Simulation summary

Calculations on H2 adsorbed on a full inhibitor layer of 3-hexyne (bound by hexyne → C6H9* + H*; 2.6 per nm²) on bare TiSi₂ (C54) (001) (surface cell area 1.57 nm²) with r²SCAN+rVV10 (remark: the slab has a lower form) yield a shortest adsorbate–surface H–Ti distance (H of the adsorbate, Ti of the surface) of 1.93 Å, a maximum H-H bond elongation in the molecule upon adsorption of 9 % and a total Bader charge of the adsorbed molecule of -0.14 e.